{"compound": "tetragonal La₄BiSbS₄", "space_group": "P4/mmm, tetragonal", "method": "PBEsol", "density of states within about 0.2 eV of the Fermi level [states/eV per atom]": 0.741}
{"compound": "hexagonal Zr₂CoAs₂", "space_group": "P6₃/mmc, hexagonal", "method": "PBEsol", "density of states within about 0.2 eV of the Fermi level [states/eV per atom]": 0.514, "shear modulus (Hill average) [GPa]": 72.08, "Young's modulus (Hill average) [GPa]": 186.6, "elastic constant C11 [GPa]": 265.0, "elastic constant C12 [GPa]": 130.1, "elastic constant C13 [GPa]": 115.7}